DFT results

When Zr3TiSSe7 (space group P3m1, #156) (+1% isotropic strain within the (0001) plane) is calculated with r2SCAN+D3(BJ), the computed VBM–CBM gap is 0.3 eV.
When OsHfP (space group P-62m, #189) (fixed TiOsP cell) is calculated with DFT (r2SCAN), the computed VBM–CBM gap is 0.0 eV. Experiment gives unstrained OsHfP (Fe2P type, P-62m) a band gap of 0 eV (a metal, no gap).